* AlB2N3 (R32): PBE a-axis lattice constant 4.695 Å, lattice parameter c 18.61 Å, crystallographic density Dx 2.541 g/cm3, average nearest-neighbor distance 1.530 Å
* ZrMoW2S8 (P-6m2): optB88-vdW (remark: doubtful: it includes the strain energy of another functional's geometry) ΔEf -1.08 eV atom⁻¹
* Ag3InO2 (Cmce): PBEsol calculated band gap Eg 0.00 eV
* Ag3Li3Cl5Br (P3m1): HSE06@PBE calculated smallest valence-to-conduction band gap at the same k-point 2.850 eV
* ordered In0.5Ga0.5P0.5As0.5 (R3m), +0.5% equibiaxial strain in (0001): HSE06@PBE calculated smallest valence-to-conduction band gap at the same k-point 0.637 eV
* zincblende CdS, under biaxial strain of +3% in the (111) plane, other dimensions fixed: LDA hole effective mass (harmonic mean over directions) 0.229 m0 [lab value: unstrained CdS (P63mc): hole mass = 0.8 m_e (density-of-states)]
* Al4AsN3 (P-43m): PBE cell volume per atom 13.3 Å3/atom
* ordered Hf0.5Zr0.5GeO4 (Pmmm), +2% equibiaxial strain in (001): PBE cell volume per atom 11.9 Å3/atom
* AlCuRuNi (F-43m): MACE-MPA-0 (machine-learned potential) (remark: without LO-TO splitting) highest-frequency Γ mode without LO–TO splitting 279 cm-1
* CdBaPF (P4/nmm): PET-MAD-S 1.6 (machine-learned potential) cell volume per atom 22.5 Å3/atom
* TiTaSi (F-43m): PBEsol (remark: doubtful: the cell is unstable against strain in DFT) c11 68.98 GPa, c12 138.9 GPa, c44 -40.56 GPa
* Sn2In3Ni3 (Pmm2): optB88-vdW mean density of states in a window of roughly ±0.2 eV centred on EF 0.533 states/eV per atom
* Cd2AsBr (P3m1): PBEsol+D3(BJ) softest optical mode frequency at q = 0 (negative if unstable) 28.80 cm-1
* Pd3Ni3Sb2 (I-4m2): PBEsol cell volume per atom 14.3 Å3/atom
* SnCoRbF7 (Cmcm): r2SCAN net magnetization 0.00 Bohr magnetons per atom
* ordered Hf0.5Ti0.5GeSi (F222), -2.4% equibiaxial strain in (001): PBE mean density of states in a window of roughly ±0.2 eV centred on EF 0.357 states/eV per atom, energy relative to the unstrained structure 16.73 meV per atom, half-trace of the in-plane stress tensor (compression negative) -7.391 GPa
* ordered CrSe0.5Te0.5 (Amm2), -2.25% equibiaxial strain in (100): PBEsol net magnetization 0.00 Bohr magnetons per atom
* CrMoO6 (P21/m): HSEsol calculated smallest valence-to-conduction band gap at the same k-point 3.018 eV
* ordered HgSe0.5Te0.5 (P3m1): LDA cell volume per atom 30.6 Å3/atom
* ordered SrHf0.5Ti0.5O3 (Pmm2): PBEsol CBM effective mass 1.69 m0
* rocksalt NaH, +1% equibiaxial strain in (001): LDA low-frequency dielectric constant 9.3
* MoW2NbSe8 (Pmm2), -1.5% equibiaxial strain in (010): GFN1-xTB (tight binding) cell volume per atom 18.2 Å3/atom
* ordered MgS0.5Se0.5 (P4/mmm), +0.75% [110] uniaxial strain: PBE cell volume per atom 20.0 Å3/atom
* PdCo3Fe4 (Im-3m): LDA cell volume per atom 11.3 Å3/atom
* PbSi2N4 (I-42d): GFN1-xTB (tight binding) (remark: doubtful) hole effective mass (harmonic mean over directions) 1.887 m0
* Fe2KAs2 (I4/mmm), -1.5% [110] uniaxial strain: PBE strain averaged over the two transverse directions 0.410 %
* AlBN2 (Pmm2): rev-vdW-DF2 cell volume per atom 11.7 Å3/atom
* CuSrSb (P63/mmc): vdW-DF2 cell volume per atom 28.9 Å3/atom
* Ag3LiCl2Br2 (P4mm), -1% [100] uniaxial strain: PBE energy relative to the unstrained structure 0.187 meV per atom, tension-positive uniaxial stress -0.250 GPa
* V3CsSbO9 (Pmn21): PBE+U cell volume per atom 13.6 Å3/atom
* CuPt-ordered Ga2PAs (R3m): MACE-MPA-0+D3(BJ) (machine-learned potential) softest optical mode frequency at q = 0 (negative if unstable) 72.37 cm-1
* ordered Hg0.5Zn0.5S0.5Te0.5 (R3m), at 6 gigapascals: PBE cell volume per atom 25.3 Å3/atom